First-principles data

At the PBEsol level, SnInCu2Pd2 (I4mm) shows an average volume per atom of 16.3 A^3/atom.

According to PET-OMAD-S (machine-learned potential), Cu2Ru2LaC (P4/mmm) has a GH of 57.62 GPa, a VRH Young's modulus of 154.8 GPa, an elastic constant C11 of 343.4 GPa, an elastic constant C12 of 99.70 GPa, an elastic constant C13 of 97.07 GPa and an elastic constant C33 of 233.1 GPa.